Q: What does HISS give for substitutional C on the Si site with added H near the Si4O5N2/Si(001) interface (3.5 Å from interface 1 on the Si side) (remark: one site in one model; not checked against measurements)?
A: The Eb(H) at constant q = 0 (vs. free H atom, Eb > 0 means bound) is 2.39 eV, the binding energy Eb with respect to a free H atom (EF at the Si VBM, Eb > 0 if bound) is 2.73 eV, the H binding energy with respect to the isolated atom, Fermi energy at the centre of the Si band gap (positive if binding is favourable) is 2.39 eV and the E_bind (isolated H atom reference, EF = E_CBM(Si), > 0 if bound) is 2.39 eV.

Q: What does RPBE//r2SCAN+rVV10 give for the reaction O-H* + Zr(NMe2)4 → O-Zr(NMe2)3* + HNMe2 (first ligand exchange) on hydroxylated m-ZrO2(-111) surface bearing 2.3 terminal and 2.3 bridging OH plus 2.3 H2O per nm² (slab model with a 1.33 nm² lateral cell) (remark: r2SCAN+rVV10 missed its lab check on barriers; a barrierless path may exist; a lower path may exist; includes a rearrangement after desorption; other bonds change too)?
A: The overall activation energy, largest rise from any state to a later one, with desorption included is 1.33 eV.

Q: What does RPBE//rev-vdW-DF2 give for the reaction Al(N(CH3)2)(dmap)* → Al(N(CH3)2)* + dmap* on Al/Cu-terminated θ-CuAl2(101) (dmap: 1-dimethylamino-2-propoxide) (remark: this method puts whole depositions too far uphill)?
A: The reaction energy E_rxn, non-interacting separate adsorbates is 0.48 eV.

Task: estimate the ωB97M-V//r2SCAN+rVV10 result for the etch reaction InF3(s) + 2 PEt3(g) → InF3(PEt3)2(g) of bulk InF3 in R-3c (remark: only r2SCAN+rVV10 has a lab check's verdict).
Answer: ΔE_overall per atom removed 0.57 eV

Task: estimate the HSE06 hybrid DFT result for the F(i)-Mn(Ga) associate in GaN (ground-state configuration in each charge state) (remark: not checked against measurements).
Answer: lowest principal value of the elastic dipole tensor for q = -1, EF = E_VBM (positive = expansive) 8.2 eV, elastic dipole P_mid (intermediate eigenvalue, positive for outward expansion of the crystal), charge -1, EF = VBM 11.2 eV and largest principal elastic dipole component, q = -1, Fermi level referenced to and set at the VBM (positive sign for lattice dilation) 14.1 eV

Q: What does optB88-vdW on rev-vdW-DF2 geometries give for an ordered monolayer of the amine C8H19N (R-NH2 → RNH2*, R = octyl) on pristine Ni(111) (Γ = 4.81 molecules nm⁻², 1/cell) (remark: this kind of calculation missed its lab check; such changes were mostly too negative; noisy by about 0.05 eV)?
A: The ΔΦ is -3.10 eV.

Task: estimate the rev-vdW-DF2//r2SCAN+rVV10 result for the reaction CH3* + H* → CH4(g) (recombinative desorption) at the two atoms of the upper terrace's last dimer (Si-CH3 and Si-H) on rebonded SB-stepped Si(001)-2×1 surface (otherwise bare) (slab model with a 4.73 nm² lateral cell) (remark: not checked against measurements; its electronic state is in doubt; the steps were kept buckled, though a level form with spins is lower in some methods).
Answer: reaction energy to the adsorbed products, before desorption 1.49 eV

Task: estimate the r2SCAN with semicore states result for an In atom (bonded to 6 O at 2.10 to 2.32 Å) in a-In-Zn-O (cation ratio In:Zn = 1:5) (sample 6, generated by quenching, no defect introduced) (remark: such values missed their lab check, which had only other elements; a learned potential made the glass).
Answer: ¹¹⁵In nuclear quadrupole coupling constant (C_Q) 189 MHz

Q: What does RPBE//rev-vdW-DF2 give for CHOH* on Ru(10-15) bearing 2.4 pre-adsorbed N,N′-dimethylacetamidinate (Me-amd) ligands per nm² (1.69 nm² cell, Me-amd: N,N'-dimethylacetamidinate) (remark: the same calculation in rev-vdW-DF2 missed its lab check on clean surfaces; the clean surface's cell may differ in width)?
A: The ΔΔE_ads vs. clean surface (positive = weaker binding) is 0.90 eV.

Q: What does r2SCAN meta-GGA give for the (10-10) surface of SiO2 in P3121, no. 152 (α-quartz structure, 17.0 Å slab, relaxed in the 1×1 cell, a corrugated cut whose sides interlock by 1.15 Å, with O outermost on both sides, on one of the slab's two faces, for the O atom 1.16 Å below the outermost atom) (remark: the slab may have begun to change phase, so it may depend on the thickness; may depend on the slab's thickness)?
A: The outward relaxation relative to the bulk-terminated position is -0.64 angstrom, the in-plane displacement from the bulk position is 0.60 angstrom, the QTAIM atomic charge is -1.63 e and the nearest O–Si separation is 1.626 angstrom.

Q: What does rev-vdW-DF2 give for SiH4 on MnP-type RhSi(011) (axes b < a < c), Si termination, precovered with 10.1 F per nm² (slab area 1.58 × 10⁻¹⁴ cm² per cell) (remark: this method missed its lab check on clean surfaces; the surface itself rearranges; the layer rearranges into a lower form than its reference; an adsorbed state may be short-lived; it may split as it lands; may include a further rebuilding of the surface)?
A: The ΔE_ads (negative for stable adsorption) is -0.55 eV.

Q: What does DD-RSH-CAM give for Ag on C's site in Si2CN4 in Aea2 (remark: this charge state isn't settled)?
A: The Ag–N nearest-neighbour bond length for charge +3 is 2.23 angstrom, the displacement of Ag from the lattice site in charge state +3 is 1.48 angstrom, the Ag–N nearest-neighbour bond length for charge +2 is 2.15 angstrom and the displacement of Ag from the lattice site in charge state +2 is 1.59 angstrom.

Q: What does r2SCAN on r2SCAN+rVV10 geometries give for the (010) 180° domain wall in orthorhombic Pca21 Hf0.982Si0.018O2 (opposite tetragonal pattern on the two sides, polar layers in registry, local Pbca structure, one random alloy configuration, 168-site supercell) (remark: not checked against measurements)?
A: The σDW is -21 mJ/m².

Q: What does r2SCAN meta-GGA give for an O atom (bonded to 1 In and 2 Ga; 3.96 Å from the defect) at an O vacancy holding one H (charge +1; as H on metal; the missing O was bonded to 2 In and 2 Ga; nearest metals Ga at 1.9 Å, In at 2.1 Å, In at 2.3 Å, Ga at 2.5 Å and Ga at 3.7 Å) in a-In-Ga-O (cation ratio In:Ga = 1:2) (remark: such values missed their lab check; a learned potential made the glass; the structure isn't a minimum in HSE06)?
A: The ¹⁷O QCC (C_Q) is 4.13 MHz and the electric field gradient asymmetry parameter is 0.40.

Task: estimate the r2SCAN meta-GGA result for Os impurity in IrSi in Pnma, no. 62 (chemical potentials bounded by the elemental phases or spontaneous vacancy formation, competing compounds not considered) (remark: this method missed its lab check; this route is in doubt).
Answer: activation energy for Ir-vacancy-mediated diffusion at equilibrium under Ir-rich conditions, referenced to the most stable site 4.84 eV and Si-rich equilibrium activation enthalpy of diffusion via V_Ir, with its most stable site as the zero of energy 3.38 eV

Task: estimate the ωB97M-V/SMD//B3LYP-D4 result for the aqueous cleavage of the Ge-Ge bond of Ge(OH)-Ge at a corner of a ten-atom cage cut from germanium and capped with H, as on a (111) face (a cluster model of germanium) by HF (associative attack at 1 molar etchant, with 3 more water molecules included explicitly) (remark: this method missed its lab check; no saddle was found, so a constrained structure stands in for it).
Answer: electronic energy of transition state 2, where the germanium–germanium bond breaks, relative to infinitely separated reactants 77.9 kJ/mol